Calculated properties

HSE predicts that Cs2CuScCl6 (P-3m1) has a calculated direct band gap of 3.587 eV.

SevenNet-0 (machine-learned potential) gives AlLa$_{3}$O$_{6}$ (R$\bar{3}$, rhombohedral) a ΔH$_{f}$ of -3.30 eV atom⁻¹.

DFT-LDA gives a two-dimensional crystal of WCu$_{2}$Br$_{6}$ a workfunction of 5.15 eV.

GGA-PBEsol gives Sn$_{3}$Ge$_{2}$SiN$_{8}$ (Pm, monoclinic) (+1.5% axial strain in the [100] direction) a calculated bandgap energy of 0.78 eV.